DFT results

r²SCAN+rVV10 gives Sn6 supported on trimethylsilylated α-cristobalite SiO2(101) with OSiMe3 and OH surface densities of 2.4 and 2.4 nm⁻², respectively (most stable structure located, not reacted with the substrate) (remark: this method missed its lab check; may include a change of the surface itself) a cluster binding energy per atom with respect to atoms in vacuum (> 0 if bound) of 2.76 eV and an energy cost of dividing into two surface-bound clusters with 3 and 3 atoms of 4.55 eV.

PBEsol gives a 5-atom Nb cluster on bare β-Si3N4(0001) (lowest form found, unreacted with the surface) (remark: the same calculation in r2SCAN+rVV10 missed its lab check; an atom lies within the surface; the program warned about an electronic state; a cluster reacted with the surface in this method; the surface is metastable, as it has a lower form; the flat form isn't level) a cluster binding energy per atom with respect to atoms in vacuum (> 0 if bound) of 7.39 eV.